DFT results

## AlVO$_{2}$(BO$_{3}$) [No. 51]
r²SCAN+U results
volume: 10.4 Å³ per atom